Calculated properties

According to r2SCAN+rVV10, the etch step (*O)2SiF2 + HBr(g) → (*O)SiBrF2 + *OH (HBr breaking the Si-O back bond; once the site has reacted with 1 HF) on amorphous SiO2 surface bearing 4.1 OH per square nanometer (Si site with initial bond lengths Si-F 1.57, 1.58 Å and Si-O 1.60, 1.61 Å, breaking the 1.61 Å bond, 1.45 nm² cell) (remark: one patch of a glass that a learned potential made; one site of one small amorphous model; the surface is metastable, as it has a lower form) has an energy of the highest occupied state of the initial slab, referenced to vacuum of -8.03 eV, an E_LUMO − E_vac of the slab before reaction of -1.70 eV and a difference in outward supercell dipole between the transition state and the starting surface (TS minus surface) of -0.23 e Å. According to r2SCAN, C at the coincidence interface of Ru(0001) with Ti-terminated TiN(111) (one solute atom per 1.01 nm², matched at 16:13 surface cells, rotated by 13.9°, TiN strained by 0.3% and 0.3%) (remark: this method missed its lab check; an idealized interface, with no sites tried inside the TiN; the conductor would break within itself first) has a solute-induced change in the work of separation per solute atom in the Rice-Wang model, solute on the Ru side after fracture (negative = embrittling) of 0.27 eV and a work of separation with solute minus that without, per area (solute on the Ru side of the fracture) of 0.04 J m⁻². At the ωB97M-V//ωB97X-D3(BJ) level, the gas-phase dissociative ionization e⁻ + GeHEt → GeEt + H⁺ + 2 e⁻ (remark: not checked against measurements) shows a thermochemical reaction threshold ΔE(0 K) of 16.35 eV. At the r2SCAN level, the (110) facet of titanium disilicide (Fddd) (C54 structure, axes b < a < c, 16.5 Å slab, relaxed in the 1×1 cell, cut between atomic planes 0.72 Å apart, with Si outermost on both sides) (remark: r2SCAN probably overstates the clean faces' magnetism) shows a vacuum work function of 4.36 eV. In the lab, TiSi2 (Fddd) shows a work function of 4 eV. According to ωB97M-V/SMD//B3LYP-D4, the aqueous cleavage of the Ta-O bond of TaO(OH)2-OTaO(OH)2 (a cluster model of Ta2O5) by F⁻ (3 further explicit waters, etchant at 1 mol/L, a path on which the metal first binds the new group) (remark: this method missed its lab check; the change with temperature is unreliable; the metal has fewer neighbors than in many solids, so may react far more easily than its film; the metal may hold too few waters; ωB97M-V's barriers on metals are below measured ones; forms with a further bridge, which can be much lower, were left out) has a Δ‡G at 80 °C (greatest increase from the reactants or any preceding local minimum) of 56.1 kJ mol⁻¹ and a log₁₀(k_TST/s⁻¹) per bond (80 °C, [etchant] = 1 M) of 4.6. At the one-shot HSE06 on r2SCAN+rVV10 orbitals and geometries level, a vacuum-separated ZrO2 (-111) slab containing 6 cation layers and constructed from the monoclinic structure (space group P21/c) (bare, doped with 1 Ge for Zr per 44 Å² cell, dopants in the outermost cation layer) (remark: not checked against measurements; the k-mesh can miss a band edge) shows an ionization energy of the surface near the dopants of 7.47 eV, a VBM depth below the far-side vacuum level of 7.61 eV, an electron affinity of the surface near the dopants of 2.39 eV, a χ (surface far from the dopants) of 2.52 eV and a calculated band gap (counting any surface states) of 5.08 eV. According to RPBE on rescaled rev-vdW-DF2 geometries, Ag substituting for one Ni atom at a depth of 0.2 Å in Al/Ni-terminated NiAl(110) (remark: the same calculation in rev-vdW-DF2 missed its lab check on pure metals) has an E_f(Ag_Ni) vs. solid Ag and FM bulk Ni of 0.46 eV and a segregation energy relative to the equivalent site 4.2 Å below the surface (negative if this site is favored) of -1.26 eV. At the r2SCAN+rVV10 level, tetragonal (P4mm) PbZr0.5Ti0.5O3(001) sandwiched between SrO-terminated SrNbO3(001) electrodes under short-circuit conditions (17 cation planes thick, ending in (Zr,Ti)O2, ordered alloy, cubic perovskite SrNbO3 strained to fit the film, abrupt single-domain model, planes counted from the interface that the polarization points away from) (remark: not checked against measurements) shows an average Bader charge of the cations in cation plane 7 of 2.46 e, an average Bader charge of the cations in cation plane 8 of 1.40 e, an average Bader charge of the cations in cation plane 9 of 2.46 e, an average Bader charge of the cations in cation plane 10 of 1.40 e, an average Bader charge of the cations in cation plane 11 of 2.46 e and an average Bader charge of the cations in cation plane 12 of 1.40 e. According to BEEF-vdW on rescaled rev-vdW-DF2 geometries, the Hf_Ni defect 1.7 Å beneath the Ni/Si-terminated (111) surface of NiSi (b < a < c setting, Hf relaxes off-site) (remark: the same calculation in rev-vdW-DF2 missed its lab check on pure metals; a host atom moved far off its site; reference state: metastable, as a structure with a displaced host atom lies lower) has a segregation energy relative to the equivalent site 4.0 Å below the surface (negative if this site is favored) of -1.05 eV. According to rev-vdW-DF2, a WS2 bilayer in the fully eclipsed AA configuration (AbA AbA) (-2% equibiaxial strain, bottom-up stacking notation, uppercase anions) (remark: not checked against measurements; sensitive to the choice of valence shells) has an energy relative to AbA BcB stacking of 63.41 meV per unit cell and a vertical distance between the nearest atomic planes of adjacent layers of 3.643 angstrom. At the ωB97X-D3(BJ) level, gaseous Hf(vinyl)(OMe)3⁺ (doublet, cation of: trimethoxo(vinyl)hafnium) shows a Hirshfeld atomic charge of Hf of 0.92 e, a net charge on the vinyl ligand from Hirshfeld population analysis of 0.42 e, a charge on each OCH3 ligand (Hirshfeld) of -0.12 e, a Hirshfeld spin density on Hf of 0.08, a Hirshfeld spin on the vinyl (C2H3) fragment of 0.89 and a Hirshfeld spin population of each OMe group of 0.01. At the PBE0-D3(BJ)//ωB97X-D3(BJ) level, gaseous AsHI (name: hydridoiodoarsenic) (remark: not checked against measurements; probably a little low, as the bonds to iodine come out too short) shows a vertical EA of 1.52 eV and a first VDE of the corresponding monoanion of 1.66 eV. According to ωB97M-V/SMD//B3LYP-D4 with no outer waters, the [SbCl3(OH)]⁻ anion in water (singlet seesaw complex) has a smallest Sb–Cl Wiberg bond index (WBI) of 0.45, a greatest Wiberg index W(Sb–Cl) of 0.72 and a Wiberg index W_Sb–OH of 0.72. At the r2SCAN + T-matrix level, substitutional Y in carbon (Fd-3m) (uncharged, spin magnetic moment 1 μ_B) (remark: not checked against measurements; leaves out scattering by the defect's spin or reorientation; rough, as a distortion around the defect is nearly unstable) shows a phonon-scattering resonance frequency f_res of 2.1 THz. According to r2SCAN+rVV10, fluorinated HfO2(001) (monoclinic), 7.6 bridging F nm⁻², after adsorption of 7.6 HF nm⁻² (simulation cell with a 1.05 nm² cross-section parallel to the surface) (remark: a rebuilt layer, which a real surface needn't reach; the starting surface has a lower form) has an initial mean Bader charge of surface O later bonded to 2 added H of -1.22 e, an average Bader charge on surface O atoms with 2 added H, after surface modification of -1.23 e, a mean d(O–Hf) of intact back bonds, pre-modification, surface O receiving 2 added H of 1.959 angstrom and a post-modification average O–Hf back-bond distance (unbroken bonds) at surface O sites with 2 added H of 2.303 angstrom. At the r2SCAN+rVV10 level, the etch step (*C)3SiH + Br(g) → (*C)3Si• + HBr(g) (Br• taking H) on 4H-SiC(0001), with one H on each top Si atom (0.98 nm² cell) (remark: on the hexagonally stacked one of this polytype's two terraces; without the halogen atom's spin-orbit coupling) shows a ΔZPE for reactant adsorption of -0.07 eV and a ZPE(separated products) − ZPE(separated reactants) of -0.08 eV. According to ωB97M-V//r2SCAN+rVV10, the reaction Al* + 3 F* + 2 HCOOH(g) → Al vacancy + AlF(HCOO)2(g) + 2 HF(g) at a top Al atom (originally bonded to 3 F and 3 O) on fluorinated α-Al2O3(0001), with 10.2 F per nm² (in a rebuilt form of the surface, 1.37 nm² cell) (remark: r2SCAN+rVV10 missed its lab check on which materials etch; the starting site has a lower form; the surface has many rebuilt forms, and lower ones may exist) has an overall reaction energy per atom removed of 4.36 eV. According to HISS, an H interstitial near the interface of fully strained Al0.5Ga0.5N on GaN(0001) (5.3 Å into the GaN from interface 1, the Ga face, (0001), of GaN against Al0.5Ga0.5N, bonded to 1 N at charge +1, bonded to 3 Ga at charge -1, Fermi level at the VBM of GaN, against H2 molecules) (remark: one site in one model; not checked against measurements) has a formation energy, charge state +1 of -1.21 eV, a formation energy, charge state 0 of 3.13 eV and a formation energy, charge state -1 of 5.56 eV. At the rev-vdW-DF2//r2SCAN+rVV10 level, the reaction Ge (second layer) + Si (top layer) → Ge (top layer) + Si (second layer) (direct exchange between the top two layers; the two bonded atoms swap places directly, with no adatom or vacancy to help) on Cl-covered Si(001)-2×1, strained by +1.5% in its plane (cell cross-section 2.44 nm² parallel to the surface) (remark: not checked against measurements) shows an activation barrier of 2.99 eV and a reverse barrier height E_b,rev of 2.67 eV. According to r2SCAN+rVV10, initially bare β-Si3N4(10-10), after replacing 2 N by 3 O at 6.0 places per nm² (1.32 nm² cell) (remark: from a provisional projection; the slab may be too thin) has an initial-state average ICOHP of the back bonds to N left unbroken, for surface Si that gains 1 added O neighbours of -7.85 eV and an average Si-N back-bond ICOHP after surface modification (unbroken bonds, surface Si with 1 added O) of -8.24 eV. According to r2SCAN, O interstitial near the amorphous HfO2/amorphous In3GaZn2O8 interface (0.9 Å into the amorphous HfO2 from interface 1, bonded to 2 Hf + 1 O at charge +1, bonded to 1 Hf + 1 In + 1 Zn at charge -2) (remark: one site in one model; shallow levels aren't counted) has a stable defect charge at E_F − E_V = 0, with E_V that of a-In3GaZn2O8 of 1 e and a stable charge state with the Fermi level at the conduction band minimum of a-In3GaZn2O8 of -2 e. At the ωB97M-V with measured sublimation enthalpies and rev-vdW-DF2's formation energy of the solid level, the reaction Ti(CH3CH(CH3)O)4(g) + 1/2 [AlCl3]2(g) + 7/2 H2(g) → TiAl(s) + 4 CH3CH(CH3)OH(g) + 3 HCl(g) (remark: this method missed its lab check) shows a change in enthalpy on reaction, ΔH, at 298 K of 6.56 eV. At the a mean-field microkinetic model on rev-vdW-DF2 (worse than guessing on published processes) level, thermal ALD of RhSi on Si-terminated MnP-type RhSi(011) (axes b < a < c) from Rh(acac)(CO)2, then SiH3Cl (doses: 10 Pa for 2 s then 100 Pa for 10 s, with 5 s purges, acac: acetylacetonate) (remark: this model missed its lab check; growth from the precursor alone may be false; the precursor already loosens a ligand as it lands; the model has no sink for the precursor's carbon, so any that stays limits growth; some by-products' volatility is assumed; saturation is unsure, as dense layers rebuild the surface; self-limited growth, with solid SiO2 favoured) shows a net Rh growth per cycle at 400 °C of 4.0 atoms/nm² and a net Si growth per cycle at 400 °C of 5.3 atoms/nm². According to rev-vdW-DF2//r2SCAN+rVV10, the reaction In* + 3 HCl(g) + CO(g) → In vacancy holding 3 H + InCl3(CO)(g) at a top In atom (originally bonded to 5 O) on clean (111) surface of bixbyite In2O3 (simulation cell with a 1.78 nm² cross-section parallel to the surface) (remark: not checked against measurements; the last uptake includes an O atom's return to its site) has an overall reaction energy per atom removed of -1.58 eV.